cuprite Cu2O (111), 7.4 Å thick film by SevenNet-l3i5+D3(BJ) (machine-learned potential) -> γ_surf 1.19 J m⁻²
CoCu2 (311) (Fm-3m, #225), 8.2 Å thick film by r2SCAN (remark: doubtful: it includes the strain energy of another functional's geometry) -> γ_surf -0.19 J m⁻²
In2AlPSb2 (010) (Cm, #8), 8.8 Å thick film by PBE+D3(BJ) (remark: doubtful: it includes the strain energy of another functional's geometry) -> γ_surf 0.65 J m⁻²
TaInS2 (11-20) (P-6m2, #187), 10.0 Å thick film by PBE -> γ_surf 1.00 J m⁻²